DFT results

[r²SCAN] NiGa (No. 191), (10-13) slab, no spin: surface energy = 1.73 J/m²
[r²SCAN] Sc4In2O9 (P-3c1), (0001) surface: surface energy = 1.54 J/m²
[GGA-PBEsol] B20 cobalt monosilicide (No. 198), (110) slab, no spin: surface energy = 2.36 J/m²
[r²SCAN+rVV10] Hg2PoTe (No. 65), (021) slab: surface energy = 0.21 J/m²
[r²SCAN] LiMn2In (No. 216), (110) slab: surface energy = 1.14 J/m²
[r²SCAN] SrV4N4 (No. 87), (110) slab: surface energy = 1.25 J/m²
[r²SCAN] B4C (boron carbide) (No. 8), (010) slab: surface energy = 3.80 J/m²
[r²SCAN] Zr3O (P6322), (20-21) surface: surface energy = 1.96 J/m²
[r²SCAN] W4Mo (I4/m), (501) surface: surface energy = 3.60 J/m²
[r²SCAN+rVV10] Pb4OSe3 (No. 221), (310) slab: surface energy = 0.19 J/m²
[r²SCAN] Fe3CoAl4 (No. 65), (401) slab: surface energy = 2.00 J/m²
[r²SCAN] YFe4Si2 (No. 58), (121) slab: surface energy = 1.97 J/m²
[r²SCAN+U] LiMnF3 (No. 161), (10-17) slab: surface energy = 0.74 J/m²
[r²SCAN] Sr3Nb5O15 (No. 127), (110) slab: surface energy = 1.10 J/m²
[r²SCAN+rVV10] YMgPTe (No. 62), (101) slab: surface energy = 0.66 J/m²
[r²SCAN+U] FeMoF6 (No. 164), (10-10) slab: surface energy = 0.41 J/m²
[r²SCAN] ZrFe4Si2 (Pnnm), (120) surface: surface energy = 2.14 J/m²
[r²SCAN] LiZr2Co4Pd2In3 (Immm), (110) surface: surface energy = 1.75 J/m²
[r²SCAN] L10 FePt (P4/mmm), (201) surface: surface energy = 2.16 J/m²
[r²SCAN] Sr2Mg3ZnP4 (Pm), (11-1) surface: surface energy = 0.58 J/m²
[r²SCAN] La3ScO6 (No. 148), (21-31) slab: surface energy = 0.99 J/m²
[GGA-PBEsol] Nb2V4InSn (No. 123), (112) slab: surface energy = 2.02 J/m²
[r²SCAN] full-Heusler Fe2TiGe (Fm-3m), (311) surface, no spin: surface energy = 3.11 J/m²
[GGA-PBEsol] YFeSi2 (No. 63), (061) slab, no spin: surface energy = 1.66 J/m²